Calculated properties

crystal, space group, method, mean spacing of the layers [Å]
Sb₆S₄Se₂Te₃, "Cm, monoclinic", r2SCAN+D3(BJ), 9.804